{"compound": "CuHfNS", "space_group": "R-3m", "method": "DFT-r2SCAN", "shear modulus [GPa]": 61.4, "Young's modulus E [GPa]": 162, "ν": 0.32, "mass density [g/cc]": 8.54, "hydrostatic bulk modulus [GPa]": 152, "AU": 0.37}
{"compound": "Ni2CuIn", "space_group": "I4/mmm", "method": "DFT-r2SCAN", "shear modulus [GPa]": 58.9, "Young's modulus E [GPa]": 158, "ν": 0.34, "mass density [g/cc]": 9.51, "hydrostatic bulk modulus [GPa]": 162, "AU": 1.5}
{"compound": "SrLa3Al2", "space_group": "Pmc21, No. 26", "method": "DFT-r2SCAN", "shear modulus [GPa]": 18.6, "Young's modulus E [GPa]": 47.6, "ν": 0.28, "mass density [g/cc]": 4.87, "hydrostatic bulk modulus [GPa]": 35.9, "AU": 0.19}
{"compound": "VMnRu2", "space_group": "Fm-3m, No. 225", "method": "DFT-r2SCAN", "shear modulus [GPa]": 111, "Young's modulus E [GPa]": 288, "ν": 0.30, "mass density [g/cc]": 9.53, "hydrostatic bulk modulus [GPa]": 239, "AU": 0.39}
{"compound": "YCu2O4", "space_group": "C2/c", "method": "DFT-r2SCAN", "shear modulus [GPa]": 71.3, "Young's modulus E [GPa]": 188, "ν": 0.32, "mass density [g/cc]": 6.12, "hydrostatic bulk modulus [GPa]": 171, "AU": 0.91}
{"compound": "Mg4PdAg2Au", "space_group": "R-3m, No. 166", "method": "DFT-r2SCAN", "shear modulus [GPa]": 35.2, "Young's modulus E [GPa]": 92.7, "ν": 0.32, "mass density [g/cc]": 7.41, "hydrostatic bulk modulus [GPa]": 83.9, "AU": 1.8}
{"compound": "Bi4Ti3O12 (BIT)", "space_group": "C2/m, No. 12", "method": "DFT-r2SCAN", "shear modulus [GPa]": 43.4, "Young's modulus E [GPa]": 112, "ν": 0.29, "mass density [g/cc]": 7.91, "hydrostatic bulk modulus [GPa]": 79.2, "AU": 4.8, "measured": "Bi4Ti3O12 (phase not stated): density = 7.85 g/cm³ (298 K, orthorhombic crystals)"}
{"compound": "Hf8Pd3Cu", "space_group": "P4/mmm, No. 123", "method": "DFT-r2SCAN", "shear modulus [GPa]": 54.8, "Young's modulus E [GPa]": 145, "ν": 0.33, "mass density [g/cc]": 13.1, "hydrostatic bulk modulus [GPa]": 138, "AU": 1.2}